First-principles data

clean GaN(10-10) surface, reaction Mg(C5H5)2(g) → MgC5H5* + C5H5* (dissociative adsorption; MgC5H5 goes to the N atom and C5H5 to the Ga atom) at two top atoms that face each other across a trough (bare Ga and bare N), 1.32 nm² surface cell | r²SCAN+rVV10 (remark: crowded by its periodic images; the saddle covers only a later part of the step) | transition-state interatomic distance of the Mg–N bond made in the reaction: 2.05 angstrom | transition-state interatomic distance of the C–Ga bond made in the reaction: 2.23 angstrom | TS bond length r(Mg–C), shortest of 5 bonds broken in the reaction: 2.68 angstrom | length of the longest of 5 scissile Mg–C bonds in the TS geometry: 4.73 angstrom | lower bound on the TS imaginary frequency: 112 1/cm